{"formula": "CH3-terminated amorphous SiO2 (4.1 Si-CH3 nm⁻²)", "case": "N atom (in a molecule with no bond to the surface; bonded to 2 C) of intact adsorbed 1,2,4-triazole, coverage 0.69 × 10¹⁴ cm⁻²", "xc": "PBEsol ΔSCF on r2SCAN+rVV10 geometries", "remark": "not checked against measurements; one small patch, and a learned potential made the glass", "core-level N 1s binding-energy shift (relative to N bonded to 2 C in gaseous triazole) [eV]": -1.66}
{"formula": "β-Si3N4", "case": "C interstitial defect (C_i), charge -2, on the N site with 3 Si at 1.73 to 1.74 Å, atom: N with 1 C at 1.50 Å and 3 Si at 1.76 to 2.05 Å, part of the defect", "xc": "HSE06 ΔSCF on r2SCAN geometries", "remark": "such values missed their lab check", "N 1s BE shift referenced to the mean over N sites in the pristine host [eV]": -2.33}